| compound | case | functional | remark | barrier to diffuse 10 Å from its lowest-energy site [eV] |
|---|---|---|---|---|
| added aluminum atom in amorphous SiOₓ at x = 1.75 | q = +1, mean over supercells | r2SCAN | not checked against measurements; the glass is a bond-switching model | 2.20 |
| excess La atom dissolved in methylated organosilicate (SiCOH), one –CH3 per Si | q = +1, mean over supercells | PBEsol on r2SCAN geometries | not checked against measurements; the glass is a bond-switching model; charge or spin leaves the guest in some cells; a saddle is unconfirmed; a lower path may be missing | 3.36 |